Calculated properties

Crystal & Symmetry & Method & Theoretical band gap [eV] \\
\hline
SrCaYRuO6 & Pc & HSE06 & 2.81 \\
HfZnGe & P4/nmm & r2SCAN & 0.00 \\